Calculated properties

GaN (0001) face bearing H₂O on one in four first-layer Ga atoms and OH on all the others, once it has adsorbed 1.0 HF/nm², cell area 1.05 nm² / r2SCAN+rVV10 (remark: a rebuilt layer, which a real surface needn't reach; the polar slab has an unscreened field; the starting surface has a lower form) / lowest unoccupied eigenvalue of the upper half of the slab, aligned to the vacuum level: -3.53 eV